{"formula": "Ba1 Ni9 P5", "sg": "P63/mmc, #194", "xc": "r2SCAN meta-GGA", "Ni–P nearest-neighbor distance [Å]": 2.14, "Ba–P nearest-neighbor distance [Å]": 3.34}
{"formula": "ErPS", "sg": "Pnma", "xc": "r2SCAN meta-GGA", "energy separation between the two highest valence bands [eV]": 0.00}
{"formula": "Au4 Cu5 Ga1", "sg": "P-1, #2", "xc": "r2SCAN meta-GGA", "E_f [eV atom⁻¹]": -0.1}
{"formula": "Hg1 I2 Pb1", "sg": "R3m, #160", "xc": "r2SCAN+rVV10", "hole eff. mass (ab plane) [mₑ]": 0.61, "hole eff. mass (c direction) [mₑ]": 0.41}
{"formula": "Fe3Al (triiron aluminide)", "sg": "P63/mmc, #194", "xc": "r2SCAN meta-GGA", "main component Vzz of the EFG tensor at Fe [×10²¹ V/m²]": 2.67, "EFG asymmetry parameter η at the Fe site": 0.33, "main component Vzz of the EFG tensor at Al [×10²¹ V/m²]": 0.15, "EFG asymmetry parameter η at the Al site": 0.00, "Al quadrupolar coupling constant CQ (absolute value) [MHz]": 0.543, "highest Al NQR frequency [MHz]": 0.163}
{"formula": "Ru1 S1 Se1", "sg": "P213, #198", "xc": "r2SCAN meta-GGA", "avg. Bader vol. (Ru) [Å3]": 14.5, "avg. Bader vol. (Se) [Å3]": 17.9, "avg. Bader vol. (S) [Å3]": 16.5}
{"formula": "Au1 Ga4 Ni1 Y2", "sg": "Amm2, #38", "xc": "r2SCAN meta-GGA", "main component Vzz of the EFG tensor at Ni [×10²¹ V/m²]": 3.26, "EFG asymmetry parameter η at the Ni site": 0.94, "Ni quadrupolar coupling constant CQ (absolute value) [MHz]": 12.8, "highest Ni NQR frequency [MHz]": 7.26}
{"formula": "Fe1 Ir3 Rh12", "sg": "P4/mmm, #123", "xc": "r2SCAN meta-GGA", "Fe–Rh nearest-neighbor distance [Å]": 2.68, "NN Rh–Rh separation [Å]": 2.68, "Rh–Ir nearest-neighbor distance [Å]": 2.69}
{"formula": "Bi2 Mg6 Pt1", "sg": "P-62m, #189", "xc": "r2SCAN meta-GGA", "average partial charge on magnesium by Bader partitioning [e]": 1.50, "average partial charge on platinum by Bader partitioning [e]": -4.44, "average partial charge on bismuth by Bader partitioning [e]": -2.28}
{"formula": "C12H12N4NiO4", "sg": "Fddd, #70", "xc": "r2SCAN+rVV10", "largest sphere-integrated spin magnetic moment [μB]": 1.65}
{"formula": "Cs3 Sb2 Sc1 Te6", "sg": "C2/m, #12", "xc": "r2SCAN+rVV10", "average partial charge on cesium by Bader partitioning [e]": 0.74, "average partial charge on scandium by Bader partitioning [e]": 1.71, "average partial charge on antimony by Bader partitioning [e]": 0.74, "average partial charge on tellurium by Bader partitioning [e]": -0.90}
{"formula": "Y11Au4Al9", "sg": "Cmmm", "xc": "r2SCAN meta-GGA", "Y–Au nearest-neighbor distance [Å]": 2.89, "NN Al–Al separation [Å]": 2.90, "Au–Al nearest-neighbor distance [Å]": 2.96, "Y–Al nearest-neighbor distance [Å]": 3.12}